DFT results

| formula | symmetry | theory | magnetic moment [μ_B/atom] |
|---|---|---|---|
| CrCoSb4 | P2/m | GGA-PBEsol | 0.31 |